First-principles data

At the DFT-r2SCAN level, monoclinic Lu2NiVO6 in P2_1/c shows a highest spin moment of any atom of 1.630 μ_B.
At the DFT-HSE06 level, LiFeZr2O6 in Pmm2 (at 8 GPa) shows a highest spin moment of any atom of 4.180 μ_B.
According to DFT-PBE, BaCuF4 in Cmc21 (+3% biaxial strain in the (001) plane, other dimensions held) has a highest spin moment of any atom of 0.722 μ_B and a ⟨σ∥⟩ (tension positive) of 3.127 GPa.
According to DFT-PBE, TiNbMn4 in P-3m1 has a highest spin moment of any atom of 0.940 μ_B.
At the LDA+U level, cubic CoCaCr4O8 in F-43m (remark: not the ground state) shows a highest spin moment of any atom of 2.952 μ_B.
At the DFT-HSE06 level, tetragonal CsYCr2O6 in P4/mmm shows a highest spin moment of any atom of 1.875 μ_B.
According to DFT-r2SCAN, monoclinic NaFeSn2O6 in C2/c (spins ferromagnetic) has a highest spin moment of any atom of 4.122 μ_B.
According to PBE+U, orthorhombic Na3Ag2NiO4 in Pmn2_1 has a highest spin moment of any atom of 2.040 μ_B.
According to HSEsol, BaSrMn2O6 in P63/mmc (remark: not the ground state) has a highest spin moment of any atom of 2.931 μ_B.
At the DFT-PBE level, monoclinic VHf2TaO8 in P2/m shows a highest spin moment of any atom of 1.478 μ_B.
According to LAK, FeNbO4 in Cmmm (spins ferromagnetic) has a highest spin moment of any atom of 4.174 μ_B.
According to DFT-r2SCAN, monoclinic Sr2VP2O9 in Cc has a highest spin moment of any atom of 1.050 μ_B.
According to DFT-r2SCAN, triclinic CuFeRh2F12 in P-1 has a highest spin moment of any atom of 3.996 μ_B.
According to DFT-r2SCAN, tetragonal CrTaO4 (chromium tantalate) in I4_1md has a highest spin moment of any atom of 2.838 μ_B.
According to DFT-r2SCAN, orthorhombic NaCaVO4 in Cmcm has a highest spin moment of any atom of 0.000 μ_B.
According to DFT-PBE, orthorhombic SrFeGe in Cmcm has a highest spin moment of any atom of 2.610 μ_B.
According to DFT-PBE, rhombohedral YBiCr2O6 in R3 (+1.2% biaxial strain in the (0001) plane) has a highest spin moment of any atom of 2.713 μ_B, an energy difference ΔE with respect to the unstrained lattice of 2.367 meV/atom and a ⟨σ∥⟩ (tension positive) of 2.592 GPa.
According to DFT-PBEsol, cubic BaSrMnWO6 in F-43m (at 4 GPa) (remark: doubtful: the k-mesh, or the interpolation on it, may be too coarse) has a highest spin moment of any atom of 3.018 μ_B.
According to DFT-PBE, MnSbSe2I in C2/m (spins ferromagnetic) has a highest spin moment of any atom of 4.316 μ_B.
At the WC level, tetragonal La2CoNbS6 in P4/mmm (remark: doubtful) shows a highest spin moment of any atom of 0.247 μ_B.
Experiment gives unstrained MnCO3 (calcite, R-3c) an ordered moment of 5 μB (for Mn). At the DFT-PBEsol level, rhodochrosite (manganese carbonate) in R-3c (+1% biaxial strain in the (10-10) plane) shows a highest spin moment of any atom of 4.458 μ_B, an energy difference ΔE with respect to the unstrained lattice of 0.964 meV/atom and a ⟨σ∥⟩ (tension positive) of 1.628 GPa.
According to DFT-r2SCAN, orthorhombic Ag2CoCrF7 in Imma has a highest spin moment of any atom of 2.900 μ_B.
According to DFT-PBE, rhombohedral ordered Cr2MnGe0.75Si0.25 in R-3m has a highest spin moment of any atom of 2.810 μ_B.
According to DFT-HSE06, cubic V4AlSe8 in F-43m (on the lattice of V4AlS8) has a highest spin moment of any atom of 1.464 μ_B.